SOGGA predicts that an atomically thin sheet of TiCrCl6 has an average in-plane Young's modulus Y_2D of 22.68 N/m and a maximum atom-resolved spin moment of 2.988 Bohr magnetons.